compound  space group  case  functional  remark  volume [Å³ per atom]
tetragonal MgZn₈  I4/mmm, no. 139  -  r2SCAN+SOC  -  14.9
NaLiO2  P-6m2  -  HSE06 hybrid DFT  -  11.1
VGa  Cmmm  -  DFT (PBEsol)  doubtful: it relaxed to a cell whose proportions differ from the given one's by over 8%  13.5
La6Zn4AlSn  I4/mmm  -  r2SCAN+SOC  -  27.4
rhombohedral Hf₂W₃  R3̄m, no. 166  -  optB88-vdW  -  17.8
rhombohedral Mg₂Se₄TeZn₃  R3m, no. 160  uniaxially strained by -1.2% along [11̄00]  r2SCAN meta-GGA  -  25.3
Ta2WIr  Fm-3m  -  OFR2  -  16.2
orthorhombic Bi₃Co₄Mn₃Ru₂  Imm2, no. 44  -  DFT (PBEsol)  -  14.6